First-principles data

According to PBEsol, LuScInN3 in Imm2 (remark: without LO-TO splitting) has a highest phonon wavenumber at q = 0 (without LO–TO splitting) of 540 1/cm.

According to GFN1-xTB (tight binding), PbGeSi6 in P3m1 (remark: without LO-TO splitting) has a highest phonon wavenumber at q = 0 (without LO–TO splitting) of 446 1/cm.

At the MACE-MPA-0 (machine-learned potential) level, Na3As (sodium arsenide) in No. 194 (remark: without LO-TO splitting) shows a highest phonon wavenumber at q = 0 (without LO–TO splitting) of 206 1/cm.

At the MACE-MPA-0 (machine-learned potential) level, Mo2Si4Ta3Zr3 in No. 38 (remark: without LO-TO splitting) shows a highest phonon wavenumber at q = 0 (without LO–TO splitting) of 322 1/cm.

According to GFN1-xTB (tight binding), In6PAs5 in P3m1 (+1.2% biaxial strain in the (0001) plane) (remark: without LO-TO splitting) has a highest phonon wavenumber at q = 0 (without LO–TO splitting) of 333 1/cm.

According to GFN1-xTB (tight binding), omega-titanium (remark: without LO-TO splitting) has a highest phonon wavenumber at q = 0 (without LO–TO splitting) of 281 1/cm.

According to r²SCAN, NiSi2 (nickel disilicide) in No. 225 (remark: without LO-TO splitting) has a highest phonon wavenumber at q = 0 (without LO–TO splitting) of 334 1/cm.

According to PET-OMat-S (machine-learned potential), AuCuIn2Sn4 in P-3m1 (remark: without LO-TO splitting) has a highest phonon wavenumber at q = 0 (without LO–TO splitting) of 150 1/cm.